Formula & Method & DOS near E$_{F}$ (about ±0.2 eV) [states/eV per atom] & Average Fermi velocity [10⁵ m/s] \\
\hline
1T-S$_{2}$Ta & optB88-vdW & 0.518 & 5.141 \\